Calculated properties

Compound; System; Theory; Remark; Change in spin moment of the ferromagnetic slab upon adsorption [μB per molecule]
bare Co(0001); ordered monolayer of the amine C12H27N (R-NH2 → RNH2*, R = dodecyl), 5.44 molecules per nm², 2 per cell; BEEF-vdW on rev-vdW-DF2 geometries; "not checked against measurements; uncertain by about 0.2 μB"; -0.2